DFT results

We ran isotropic Eliashberg theory in PBEsol on MAX-phase Mo2GaC and found that its superconducting critical temperature Tc from the isotropic Eliashberg equations is 6.4 K. Experiment gives it a superconducting temperature of 4 K (MAX phase).